formula & symmetry & method & CBM effective mass [m₀] \\
\hline
rhombohedral cerium hafnium oxide Ce$_4$HfO$_{10}$ & R$\bar{3}$m & r²SCAN & 18.00 \\
tetragonal lanthanum cobalt oxide La$_2$Co$_2$O$_7$ & I$\bar{4}$ & r2SCAN+U & 1.20 \\
monoclinic sodium samarium yttrium telluride Na$_2$SmYTe$_4$ & P2/m & r2SCAN+rVV10 & 0.47 \\
tetragonal calcium manganese titanium oxide Ca$_8$Mn$_5$Ti$_3$O$_{24}$ & P4/mmm & r2SCAN+U & 0.41 \\
monoclinic Ba$_3$Si$_3$ON$_5$Cl & Cc & r²SCAN & 0.67 \\
triclinic GeI$_4$O$_{12}$ & P$\bar{1}$ & r2SCAN+rVV10 & 1.20 \\
monoclinic neodymium oxyorthosilicate & P2$_1$/c & r²SCAN & 1.50 \\
orthorhombic ordered Sr$_{0.5}$Ca$_{0.5}$ZrO$_3$ & Cmmm & r²SCAN & 0.58 \\
trigonal lead palladium neptunium oxide PbPdNpO$_6$ & P$\bar{3}$1c & r²SCAN & 3.70 \\
orthorhombic ordered Rb$_{0.5}$K$_{2.5}$OCl & Amm2 & r2SCAN+rVV10 & 0.44 \\
rhombohedral MgTl$_2$GeCl$_6$ & R$\bar{3}$ & r2SCAN+rVV10 & 0.59 \\
KGeAs & P63mc & r2SCAN+rVV10 & 0.12 \\
monoclinic samarium protactinium selenide SmPaSe$_4$ & C2/m & r2SCAN+rVV10 & 5.10 \\
monoclinic barium gallium nitride Ba$_3$Ga$_3$N$_5$ & C2/c & r²SCAN & 0.35 \\
monoclinic K$_2$VO$_6$P & P2$_1$/c & r²SCAN & 44.00 \\
monoclinic NaBC$_6$H$_3$F$_5$ & P2$_1$ & r2SCAN+rVV10 & 0.73 \\
LaZr3F15 & R3m & r²SCAN & 18.00 \\
monoclinic potassium thallium indium chloride K$_2$Tl$_3$InCl$_6$ & C2/m & r2SCAN+rVV10 & 0.46 \\
tetragonal thallium copper sulfide TlCu$_7$S$_4$ & P4/n & r²SCAN & 0.38 \\
PtScF6 & P-1 & r²SCAN & 4.00 \\
monoclinic calcium iron fluoride CaFe$_2$F$_{10}$ & Pc & r2SCAN+U & 28.00 \\
triclinic C$_4$H$_7$N$_7$O$_4$ & P$\bar{1}$ & r2SCAN+rVV10 & 7.50 \\
α-Al$_4$SiC$_4$ & - & r²SCAN & 0.34 \\
BeSb2 & C2/c & r2SCAN+rVV10 & 0.36 \\
orthorhombic rubidium potassium cadmium fluoride Rb$_2$KCdF$_5$ & Immm & r²SCAN & 0.53 \\
cubic CuRb$_2$AsCl$_6$ & Fm$\bar{3}$m & r2SCAN+rVV10 & 0.36 \\
Bi2FeSnO6 & P21/c & r2SCAN+U & 1.00 \\
monoclinic strontium tin selenide SrSnSe$_2$ & P2$_1$/c & r2SCAN+rVV10 & 0.29 \\
trigonal Bi$_2$Ba$_3$TeO$_9$ & P$\bar{3}$c1 & r²SCAN & 0.57 \\
orthorhombic K-Sr-Bi compound KSrBi & Pnma & r2SCAN+rVV10 & 0.17 \\
monoclinic copper cadmium chloride Cu$_2$Cd$_3$Cl$_8$ & C2/m & r2SCAN+rVV10 & 0.35 \\
β-hafnium molybdate & - & r²SCAN & 2.00 \\